Simulation summary

With PBE, we obtain for Ba substituting for Sr in Sr2TiTaO6 in P4/mmm (1 in 8) a substitution energy of 0.24 eV.
Calculations on Si5C3 in P-43m with PET-OMat-S (machine-learned potential) yield an atomic volume of 12.7 A^3/atom.
With PW91, we obtain for the (1 0 0) surface plane of HfGeO$_4$ (hafnium germanate) in Cmmm (slab thickness = 6.6 Å) a theoretical bandgap energy of 1.46 eV.
Calculations on Ge1 O4 Ti1 in P321 with optB88-vdW (remark: doubtful: the cell isn't fully relaxed) yield an atomic volume of 19.2 A^3/atom.
With PBE, we obtain for Al1 Cl1 Cu1 N1 in P3m1 (remark: doubtful) a directionally averaged hole effective mass (harmonic mean) of 3.836 mₑ.
Calculations on tetragonal perovskite CsAgF$_3$ with AM05 yield a density of states N(E) averaged over approximately E$_F$ ± 0.4 eV of 0.241 states/eV per atom.
With LDA, we obtain for the (1 0 0) surface plane of Ge2 Ir1 Ni1 in Pmn2$_1$ (slab thickness = 3.6 Å) an electron work function of 4.91 eV.
With PBE, we obtain for the (1 1 0) surface plane of Ga1 Ir1 Li2 in F$\bar{4}$3m (slab thickness = 8.4 Å) (remark: doubtful: it includes the strain energy of another functional's geometry) an E$_{surf}$ of 1.06 J m-2.
With r2SCAN+rVV10, we obtain for a neutral titanium interstitial in 1T-titanium disulfide ((0001)-oriented, in-plane biaxial strain of +1.5%, supercell size 27 atoms) a density of states N(E) averaged over approximately E$_F$ ± 0.4 eV of 0.380 states/eV per atom.
Calculations on the (0 1 0) surface plane of Li3 O6 Sb1 Zn2 in C2/m (slab thickness = 9.2 Å) with PBE yield an average nearest-neighbour interatomic distance of 2.017 Å, a film thickness t from the outermost nuclear positions of 7.392 Å and a min. internuclear distance of 1.931 Å.
With PBEsol, we obtain for a neutral missing indium atom (site 2 of 3) in ordered In$_{0.5}$Ga$_{0.5}$As$_{0.5}$Sb$_{0.5}$ in Pm (24 atoms/cell) an average outward breathing displacement of the defect's nearest neighbours of -0.290 Å and a maximum change in position of a host atom of 0.301 Å.
Calculations on ordered NiGe$_{0.5}$Si$_{0.5}$ in Pmn2$_1$ with PBEsol (remark: doubtful: it includes the strain energy of another functional's geometry) yield a formation energy from the elements of -0.47 eV/atom.
With PBEsol, we obtain for the (11-20) surface of Cu2InAlO4 in R-3m (6.1 Å film) an E$_{surf}$ of 0.86 J m-2.
With WC, we obtain for the (1 1 0) surface plane of Al2 Cu1 Ni1 in P4/mmm (slab thickness = 4.1 Å) (remark: doubtful: it includes the strain energy of another functional's geometry) an E$_{surf}$ of 1.46 J m-2.
With LDA, we obtain for the (0 1 0) surface plane of Al1 As2 Ga2 P1 in Imm2 (slab thickness = 6.0 Å) a theoretical bandgap energy of 0.43 eV.
With r²SCAN, we obtain for the (0 1 0) surface plane of Ba1 S2 Sn1 in P2$_1$/c (slab thickness = 6.0 Å) an electron affinity χ of 1.69 eV.
Calculations on the (1 1 0) surface plane of ordered Zr$_{0.5}$Ti$_{0.5}$Si$_2$ in F222 (slab thickness = 6.4 Å) with PBEsol yield an average nearest-neighbour interatomic distance of 2.498 Å, a film thickness t from the outermost nuclear positions of 5.617 Å and a min. internuclear distance of 2.431 Å.
With PET-OMat-S (machine-learned potential), we obtain for Li1 Sc1 in P4/mmm an atomic volume of 22.0 A^3/atom.
With PBE, we obtain for Cu2 O5 Se1 in C2/m a maximum local spin moment of 0.351 μB.
With LDA, we obtain for the (0 0 1) surface plane of Ga1 S8 V4 in F$\bar{4}$3m (slab thickness = 9.6 Å) (remark: doubtful) an electron work function of 5.32 eV.
With PET-OMat-S (machine-learned potential), we obtain for the (0 0 1) surface plane of anti-rutile dititanium nitride (slab thickness = 7.6 Å) an E$_{surf}$ of 2.55 J m-2.
With PBE+D3(BJ), we obtain for a two-dimensional crystal of ordered BiSbSe$_{0.5}$Te$_{2.5}$ in Pm (3 monolayers) a directionally averaged hole effective mass (harmonic mean) of 0.753 mₑ.
Calculations on PbSbAsO6 in P312 with TPSS (remark: doubtful: it includes the strain energy of another functional's geometry) yield a mixing enthalpy with respect to P$\bar{3}$1m PbSb$_2$O$_6$ and P$\bar{3}$1m PbAs$_2$O$_6$ of 13.32 meV per atom.
With HSE06@PBE, we obtain for a two-dimensional crystal of ordered W$_{0.5}$Mo$_{0.5}$S$_{1.5}$Se$_{0.5}$ in Cm (number of layers: 1) (remark: doubtful) an ionization energy of 6.01 eV.
With r2SCAN+rVV10, we obtain for a neutral missing lithium atom in griceite (lithium fluoride) (32 atoms/cell) a net spin magnetization integrated over the cell of 1 μB and a maximum local spin moment of 0.091 μB.
With PBEsol, we obtain for a neutral missing germanium atom in Ge1 N4 Si2 in P2$_1$/m (28 atoms/cell) a net spin magnetization integrated over the cell of 3.999 μB and a maximum local spin moment of 0.612 μB.
Calculations on the (1 1 0) surface plane of Ge1 Si1 W1 in I4mm (slab thickness = 4.6 Å) with PBEsol yield an E$_{surf}$ of 2.16 J m-2.
With PBEsol, we obtain for the (1 1 0) surface plane of ordered InP$_{0.5}$As$_{0.5}$ in I$\bar{4}$2d (slab thickness = 12.9 Å) an electron affinity χ of 4.28 eV.
With PBEsol, we obtain for Cu1 Mg1 in P4mm a cell parameter a of 3.090 Å, a cell length c of 9.775 Å, a ρ of 4.688 g/cc, an average nearest-neighbour interatomic distance of 2.622 Å and a min. internuclear distance of 2.482 Å.
Calculations on the (10-10) surface of wurtzite AlSb in P63mc (11.3 Å film) with PBE0@PBE yield a theoretical bandgap energy of 2.22 eV. When bulk AlSb (phase not stated) is measured, the band gap is 1.6 eV (indirect, conduction minimum near X).
With LDA, we obtain for a neutral missing zinc atom in Ba2 Mo1 O6 Zn1 in Fm$\bar{3}$m (40 atoms/cell) (remark: doubtful: the moment doesn't fit the electron count, so bands are partly filled on this k-mesh) a theoretical largest spacing between adjacent energy levels near the Fermi level of 2.210 eV and a theoretical ε(lowest unoccupied) − ε(highest occupied) of 0.000 eV.
With PET-OMat-S (machine-learned potential), we obtain for C3 Nb2 Ti1 in Immm a VRH shear modulus G of 167.8 GPa and a Young's modulus (Voigt–Reuss–Hill average) of 419.1 GPa.